DFT results

Crystal	Space group	Functional	Result
Rh<sub>4</sub>Sn<sub>3</sub>Ge	Pm	DFT (r2SCAN)	Rh-4d N(E<sub>F</sub>) per eV per Rh atom 0.38; Sn-5s N(E<sub>F</sub>) per eV per Sn atom 0.053; Sn-5p N(E<sub>F</sub>) per eV per Sn atom 0.30; Ge-4s N(E<sub>F</sub>) per eV per Ge atom 0.049; Ge-4p N(E<sub>F</sub>) per eV per Ge atom 0.29
Ti<sub>2</sub>VNi	P4/mmm	DFT (r2SCAN)	Ti-3d N(E<sub>F</sub>) per eV per Ti atom 1.05; V-3d N(E<sub>F</sub>) per eV per V atom 0.90; Ni-3d N(E<sub>F</sub>) per eV per Ni atom 0.53
NbMo<sub>5</sub>	C2/m	DFT (r2SCAN)	Nb-4d N(E<sub>F</sub>) per eV per Nb atom 0.39; Mo-4d N(E<sub>F</sub>) per eV per Mo atom 0.43
MnGeO	Imm2	DFT (r2SCAN)	Mn-3d N(E<sub>F</sub>) per eV per Mn atom 0.19; Ge-4s N(E<sub>F</sub>) per eV per Ge atom 0.057; Ge-4p N(E<sub>F</sub>) per eV per Ge atom 0.29; O-2p N(E<sub>F</sub>) per eV per O atom 0.10
SrIn<sub>6</sub>Ga<sub>2</sub>	P4/mmm	DFT (r2SCAN)	Sr-4d N(E<sub>F</sub>) per eV per Sr atom 0.40; In-5s N(E<sub>F</sub>) per eV per In atom 0.15; In-5p N(E<sub>F</sub>) per eV per In atom 0.29; Ga-4s N(E<sub>F</sub>) per eV per Ga atom 0.047; Ga-4p N(E<sub>F</sub>) per eV per Ga atom 0.35
PtCrRhO<sub>6</sub>	P-31c	DFT (r2SCAN)	Pt-5d N(E<sub>F</sub>) per eV per Pt atom 0.35; Cr-3d N(E<sub>F</sub>) per eV per Cr atom 1.06; Rh-4d N(E<sub>F</sub>) per eV per Rh atom 0.83; O-2p N(E<sub>F</sub>) per eV per O atom 0.41
Mg2CuZn	P4/mmm	DFT (r2SCAN)	Cu-3d N(E<sub>F</sub>) per eV per Cu atom 0.049; Zn-3d N(E<sub>F</sub>) per eV per Zn atom 0.004
TaW<sub>2</sub>	Cmcm	DFT (r2SCAN)	Ta-5d N(E<sub>F</sub>) per eV per Ta atom 0.31; W-5d N(E<sub>F</sub>) per eV per W atom 0.29
Ce<sub>2</sub>CoRu<sub>3</sub>	R-3m	DFT (r2SCAN)	Ce-5d N(E<sub>F</sub>) per eV per Ce atom 0.33; Ce-4f N(E<sub>F</sub>) per eV per Ce atom 1.12; Co-3d N(E<sub>F</sub>) per eV per Co atom 0.90; Ru-4d N(E<sub>F</sub>) per eV per Ru atom 0.73
Rb<sub>3</sub>Tl<sub>2</sub>S<sub>4</sub>	C2/c	r2SCAN+rVV10	Tl-6s N(E<sub>F</sub>) per eV per Tl atom 0.51; Tl-6p N(E<sub>F</sub>) per eV per Tl atom 0.069; S-3p N(E<sub>F</sub>) per eV per S atom 0.47
Mn<sub>3</sub>C<sub>2</sub>	R-3c	DFT (r2SCAN)	Mn-3d N(E<sub>F</sub>) per eV per Mn atom 0.33; C-2p N(E<sub>F</sub>) per eV per C atom 0.072
CaAu<sub>3</sub>Zn<sub>2</sub>	Cmcm	DFT (r2SCAN)	Ca-3d N(E<sub>F</sub>) per eV per Ca atom 0.34; Au-5d N(E<sub>F</sub>) per eV per Au atom 0.050; Zn-3d N(E<sub>F</sub>) per eV per Zn atom 0.007
La<sub>3</sub>Cu<sub>2</sub>Ag<sub>4</sub>	C2/m	DFT (r2SCAN)	La-5d N(E<sub>F</sub>) per eV per La atom 1.14; La-4f N(E<sub>F</sub>) per eV per La atom 0.14; Cu-3d N(E<sub>F</sub>) per eV per Cu atom 0.066; Ag-4d N(E<sub>F</sub>) per eV per Ag atom 0.037
Ba2ZnInN	P21/m	r2SCAN+rVV10	Ba-5d N(E<sub>F</sub>) per eV per Ba atom 0.32; Zn-3d N(E<sub>F</sub>) per eV per Zn atom 0.016; In-5s N(E<sub>F</sub>) per eV per In atom 0.031; In-5p N(E<sub>F</sub>) per eV per In atom 1.25; N-2p N(E<sub>F</sub>) per eV per N atom 0.18
Sr2Pt4In3Bi	P-4m2	DFT (r2SCAN)	Sr-4d N(E<sub>F</sub>) per eV per Sr atom 0.29; Pt-5d N(E<sub>F</sub>) per eV per Pt atom 0.24; In-5s N(E<sub>F</sub>) per eV per In atom 0.084; In-5p N(E<sub>F</sub>) per eV per In atom 0.39; Bi-6s N(E<sub>F</sub>) per eV per Bi atom 0.048; Bi-6p N(E<sub>F</sub>) per eV per Bi atom 0.41
CaLa2Pd4Ga2	C2/m	DFT (r2SCAN)	Ca-3d N(E<sub>F</sub>) per eV per Ca atom 0.29; La-5d N(E<sub>F</sub>) per eV per La atom 0.92; La-4f N(E<sub>F</sub>) per eV per La atom 0.086; Pd-4d N(E<sub>F</sub>) per eV per Pd atom 0.22; Ga-4s N(E<sub>F</sub>) per eV per Ga atom 0.045; Ga-4p N(E<sub>F</sub>) per eV per Ga atom 0.71
Rh<sub>2</sub>B	Fdd2	DFT (r2SCAN)	Rh-4d N(E<sub>F</sub>) per eV per Rh atom 1.14; B-2p N(E<sub>F</sub>) per eV per B atom 0.11
Cs3Rb3AlF8	R-3m	DFT (r2SCAN)	Al-3p N(E<sub>F</sub>) per eV per Al atom 0.005; F-2p N(E<sub>F</sub>) per eV per F atom 0.003
La<sub>2</sub>PtCuGe<sub>2</sub>	P-6m2	DFT (r2SCAN)	La-5d N(E<sub>F</sub>) per eV per La atom 0.42; La-4f N(E<sub>F</sub>) per eV per La atom 0.064; Pt-5d N(E<sub>F</sub>) per eV per Pt atom 0.34; Cu-3d N(E<sub>F</sub>) per eV per Cu atom 0.13; Ge-4s N(E<sub>F</sub>) per eV per Ge atom 0.012; Ge-4p N(E<sub>F</sub>) per eV per Ge atom 0.59
V<sub>4</sub>PtGa	Cmc2<sub>1</sub>	DFT (r2SCAN)	V-3d N(E<sub>F</sub>) per eV per V atom 0.79; Pt-5d N(E<sub>F</sub>) per eV per Pt atom 0.27; Ga-4s N(E<sub>F</sub>) per eV per Ga atom 0.029; Ga-4p N(E<sub>F</sub>) per eV per Ga atom 0.13
NiZn3	I4/mmm	DFT (r2SCAN)	Ni-3d N(E<sub>F</sub>) per eV per Ni atom 0.52; Zn-3d N(E<sub>F</sub>) per eV per Zn atom 0.008
Ti<sub>6</sub>CrFe<sub>5</sub>	Immm	DFT (r2SCAN)	Ti-3d N(E<sub>F</sub>) per eV per Ti atom 0.40; Cr-3d N(E<sub>F</sub>) per eV per Cr atom 0.61; Fe-3d N(E<sub>F</sub>) per eV per Fe atom 0.52
LaTcSi	P4/nmm	DFT (r2SCAN)	La-5d N(E<sub>F</sub>) per eV per La atom 0.67; La-4f N(E<sub>F</sub>) per eV per La atom 0.058; Tc-4d N(E<sub>F</sub>) per eV per Tc atom 0.53; Si-3p N(E<sub>F</sub>) per eV per Si atom 0.17
SrSc<sub>2</sub>Pt<sub>9</sub>	R-3m	DFT (r2SCAN)	Sr-4d N(E<sub>F</sub>) per eV per Sr atom 0.39; Sc-3d N(E<sub>F</sub>) per eV per Sc atom 0.75; Pt-5d N(E<sub>F</sub>) per eV per Pt atom 0.60